Calculated properties

Compound & Symmetry & System & Method & Remark & Result \\
\hline
orthorhombic magnesium cobalt iridium sulfide MgCoIrS$_{4}$ & Imma & - & hybrid DFT (HSE06) & - & computed least direct gap 1.57 eV; computed band gap with spin-orbit coupling 1.50 eV \\
Hf3TiNi2Pd2Ge4 & Cmm2 & - & DFT (r2SCAN) & - & bulk modulus 152 GPa \\
BC2N & R3m & (0001) surface & DFT (r2SCAN) & may be polar & surface energy 3.80 J/m2 \\
hexagonal lead copper titanium oxide PbCu$_{3}$Ti$_{2}$O$_{7}$ & P6$_{3}$/mcm & - & DFT (r2SCAN) & - & bulk modulus 153 GPa \\